{"compound": "calcite-type TiBO3", "method": "DFT-PBEsol", "density of states within about 0.4 eV of the Fermi level [states/eV per atom]": 0.514, "spin polarisation near the Fermi level [%]": 97.75, "largest spin moment on one atom [μB]": 0.784}
{"compound": "Pd5SnTe2", "system": "neutral palladium vacancy (10-fold site) in a sheet, 32-atom cell", "method": "hybrid DFT (HSE06)", "remark": "doubtful", "work function [eV]": 4.7}
{"compound": "Ga3Al3P2As4", "space_group": "Pm", "method": "PET-OMat-S+D3(BJ) (machine-learned potential)", "bulk modulus [GPa]": 74}
{"compound": "σ-Ni2P2O7", "space_group": "P21/c", "method": "BEEF-vdW", "remark": "not the ground state", "magnetic moment [μB/atom]": 0.4}
{"compound": "W2Ru3Ir3", "space_group": "P-6m2", "method": "HISS", "density of states within about 0.4 eV of the Fermi level [states/eV per atom]": 0.284}
{"compound": "La2OSe2", "space_group": "Cmc21", "system": "(100) surface, 8.3 Å film", "method": "DFT (r2SCAN)", "electron affinity [eV]": 2.4}
{"compound": "HfTi2Al2", "space_group": "P4/mbm", "system": "(100)-oriented surface, 7.4 Å film", "method": "hybrid DFT (HSE06)", "remark": "doubtful: it includes the strain energy of another functional's geometry", "surface energy [J/m2]": 2.1}
{"compound": "Cd6MgMnS4Se4", "space_group": "P2/m", "method": "vdW-DF2", "magnetic moment [μB/atom]": 0.3}
{"compound": "Y4RhNi3", "space_group": "Pmm2", "system": "platinum on the nickel site (site 1 of 3), 1 in 12", "method": "hybrid DFT (HSE06)", "remark": "doubtful: it includes the strain energy of another functional's geometry", "substitution energy [eV]": -2.0}
{"compound": "BaInAlTe4", "space_group": "P4/nbm", "method": "DFT (r2SCAN)", "formation energy [eV/atom]": -1.0}
{"compound": "Ga2PSb", "space_group": "P1", "system": "neutral antimony vacancy (site 2 of 3), 24-atom cell, from the pure elements", "method": "hybrid DFT (HSE06)", "remark": "doubtful: it includes the strain energy of another functional's geometry", "formation energy [eV]": 2.8}
{"compound": "VSnO4", "space_group": "Cmmm", "method": "PBEsol+U", "magnetic moment [μB/atom]": 0.2}
{"compound": "Cr3Si-type Mo3Si", "system": "tantalum on the molybdenum site, 1 in 24", "method": "DFT (r2SCAN)", "density of states within about 0.4 eV of the Fermi level [states/eV per atom]": 0.455}
{"compound": "SnMoPtSe6", "space_group": "Cm", "method": "mBEEF", "remark": "doubtful: it includes the strain energy of another functional's geometry", "energy of mixing from Sn2PtSe6 and Mo2PtSe6 in the C2/m structure [meV/atom]": 148.3}
{"compound": "AgF3", "space_group": "Pnma", "system": "(100)-oriented surface, 8.6 Å film", "method": "PET-MAD-S 1.6 (machine-learned potential)", "surface energy [J/m2]": 0.5}
{"compound": "BaMnPF", "space_group": "P4/nmm", "system": "(100)-oriented surface, 7.9 Å film", "method": "DFT (r2SCAN)", "density of states within about 0.2 eV of the Fermi level [states/eV per atom]": 0.308, "spin polarisation near the Fermi level [%]": -2.47, "largest spin moment on one atom [μB]": 3.638}
{"compound": "Au5CuBi4", "space_group": "I4", "method": "MACE-MPA-0 (machine-learned potential)", "bulk modulus [GPa]": 74}
{"compound": "Sc2InN3", "space_group": "Cmcm", "system": "(001)-oriented surface, 9.1 Å film", "method": "TASK", "electron affinity [eV]": 1.4}
{"compound": "W2V2S7Se", "space_group": "P3m1", "method": "rVV10", "lattice constant a [Å]": 3.230, "lattice constant c [Å]": 24.71}
{"compound": "Rh4Zn3Sb", "space_group": "I4/mmm", "system": "(100)-oriented surface, 10.8 Å film", "method": "MS0", "density of states within about 0.2 eV of the Fermi level [states/eV per atom]": 0.448}
{"compound": "SrYZn2Ga2", "space_group": "C2/m", "system": "lanthanum on the strontium site, 1 in 4", "method": "HSE12s", "density of states within about 0.4 eV of the Fermi level [states/eV per atom]": 0.357}
{"compound": "Np2Se5", "space_group": "P42/nmc", "system": "(001)-oriented surface, 5.2 Å film", "method": "rVV10", "density of states within about 0.2 eV of the Fermi level [states/eV per atom]": 0.972, "spin polarisation near the Fermi level [%]": 87.54}
{"compound": "Mn2GeBr6", "space_group": "C2/m", "method": "vdW-DF-C09", "formation energy [eV/atom]": -1.0}
{"compound": "NdBiSbO4I", "space_group": "I4/mmm", "method": "hybrid DFT (HSE06)", "magnetic moment [μB/atom]": 0.4}
{"compound": "Ga7P3As3Sb", "space_group": "Cm", "system": "neutral arsenic interstitial, 42-atom cell, from the pure elements", "method": "r²SCAN+D3(BJ)-ATM", "formation energy [eV]": 3.3}
{"compound": "Hf6CoZn2", "space_group": "P-62m", "method": "PBEsol+DMFT", "largest lasting moment of a d shell in the paramagnet [μB]": 0.082, "largest instantaneous moment of a d shell [μB]": 1.416}
{"compound": "TiPd3Zn2", "space_group": "P4/mmm", "system": "(101)-oriented surface, 11.0 Å film", "method": "hybrid DFT (HSE06)", "calculated band gap [eV]": 0.0}
{"compound": "Sr7Ca3", "space_group": "C2/m", "method": "PET-OMAD-S (machine-learned potential)", "bulk modulus [GPa]": 13}
{"compound": "CaPt3P", "space_group": "Pm", "system": "neutral P vacancy, 30-atom cell", "method": "DFT (r2SCAN)", "density of states within about 0.4 eV of the Fermi level [states/eV per atom]": 0.325}
{"compound": "NiAu4Zn3", "space_group": "P4/mmm", "system": "(110)-oriented surface, 8.8 Å film", "method": "hybrid DFT (HSE06)", "work function [eV]": 4.8}
{"compound": "CaY4Rh5", "space_group": "P4/mmm", "system": "(101)-oriented surface, 10.0 Å film", "method": "DFT-PBEsol", "density of states within about 0.2 eV of the Fermi level [states/eV per atom]": 0.575}
{"compound": "Ti2Nb2In", "space_group": "C2/m", "method": "DFT (r2SCAN)", "formation energy [eV/atom]": -0.1}